{"formula": "SnCdSeTe", "sg": "No. 6", "case": "with the lattice vectors of SnZnSeTe", "xc": "rVV10", "density of states within about 0.2 eV of the Fermi level [states/eV per atom]": 0.216, "mean Fermi velocity [10⁵ m/s]": 5.119}
{"formula": "ordered Ba0.25Sr0.5Ca0.25Se", "sg": "No. 10", "xc": "PET-OMat-S (machine-learned potential)", "volume [Å³ per atom]": 32}
{"formula": "SrZnO2", "sg": "R-3m", "xc": "HSE", "energy of formation [eV per atom]": -2.1}
{"formula": "K2BaSnI6", "sg": "No. 146", "case": "+0.8% axial strain in the [11-20] direction", "xc": "HSE", "lowest optical phonon at the zone centre (negative if imaginary) [cm⁻¹]": 29.16}
{"formula": "Rb2PdSe2", "sg": "No. 71", "xc": "Hartree-Fock", "computed band gap [eV]": 7.8}
{"formula": "Sc4GaN5", "sg": "I4/m", "xc": "r²SCAN", "remark": "without LO-TO splitting", "top optical phonon [cm⁻¹]": 586}
{"formula": "GaAlO3", "sg": "No. 31", "xc": "SevenNet-0 (machine-learned potential)", "energy of formation [eV per atom]": -2.4}
{"formula": "VPdGa2", "sg": "No. 123", "xc": "HSE", "elastic constant C13 [GPa]": 141.3, "elastic constant C33 [GPa]": 208.1, "elastic constant C44 [GPa]": 79.18, "Poisson's ratio (Hill average)": 0.335, "longitudinal speed of sound in a polycrystal [km/s]": 5.316, "transverse speed of sound in a polycrystal [km/s]": 2.648}